Calculated properties

RPBE-D3//r²SCAN+rVV10 gives ZrCp(NMe2)3 adsorbed on bare Si(100), with buckled dimers (p(2×2)) (coverage 0.85 per nm², intact) (remark: the same calculation in r2SCAN+rVV10 missed its lab check; partly dissociated, with a bond stretched by over 18%) a ΔE_ads (negative means binding) of -2.81 eV.

transition-state theory on HSE06-D3(BJ)//r²SCAN+rVV10 predicts that the reaction OMe* + BuSH → SBu* + MeOH (BuSH = butanethiol) on (101)-oriented α-cristobalite SiO2 capped with 4.9 OCH3 per nm² of surface (1.63 nm² cell, gas at 10 Pa) (remark: not checked against measurements) has an Arrhenius activation energy for product desorption into the gas phase at 250 °C of 0.27 eV and a common logarithm of k_des in s⁻¹ for the volatile product at 250 °C of 13.0.

r²SCAN+rVV10 gives NH3 adsorbed on bare monoclinic HfO2(-111) (coverage 0.76 per nm², intact) a Bader charge on the adsorbate (net, positive for electron loss) of 0.08 e and a vacuum-level change caused by the adsorbate of -0.60 eV.

LAK on r²SCAN geometries predicts that a Zn atom (bonded to 3 O; to 4 O without the defect; 2.58 Å from the defect) at an O vacancy holding one H (charge +1; as H on metal; the missing O was bonded to 2 In, 1 Ga and 1 Zn; nearest metals Ga at 1.7 Å, In at 2.4 Å, Zn at 2.6 Å, In at 2.8 Å and Zn at 3.2 Å) in am-InGaZnO4 (remark: such values missed their lab check; a learned potential made the glass) has a nuclear quadrupole coupling constant C_Q of ⁶⁷Zn of 50.2 MHz.

HSE06 on r²SCAN geometries (VASP) gives Ge substituting for In at an intrinsic stacking fault (ISF) on (111) in indium(III) phosphide (F-43m) (charge +1) (remark: not checked against measurements; uncertain by about 0.005 eV from the potential step across the fault) a dopant segregation energy at the site closest to the fault plane, taken from the side of the polar fault with the lower dopant energy, negative values meaning segregation is favored of 0.029 eV and a minimum segregation energy over sites near the planar fault, for the side of the polar fault on which the defect has the lower energy, negative if bound to the fault of -0.004 eV.

rev-vdW-DF2 predicts that Ru(0001) with one Ru atom 4.2 Å below the surface replaced by Ag has an Ag z-coordinate relative to the top atoms of the clean slab (positive towards vacuum) of -4.20 Å, an Ag offset from the lattice site of 0.01 Å, a shortest Ag–Ru distance of 2.70 Å, a Bader charge on Ag of -0.15 e and a max. host atom displacement of 0.07 Å.

ωB97X-D3(BJ) predicts that the gas-phase ligand-exchange reaction WOF4 + Al(CH3)3 → WO(CH3)F3 + Al(CH3)2F has a molar reaction entropy ΔrS at T = 298 K and p = 1 bar of 17.3 J/(mol K) and a ΔZPE of reaction of 3.0 kJ/mol.

ωB97M-V/C-PCM//B3LYP-D4 gives Ge–O bond cleavage in Ge(OH)3-OGeH3 (a cluster model of GeO2) by F⁻ in aqueous solution (3 further explicit waters, etchant at 1 mol/L, associative path) (remark: this method missed its lab check) a free energy of the product complex with respect to the isolated reactants at 25 °C of 15.6 kJ/mol.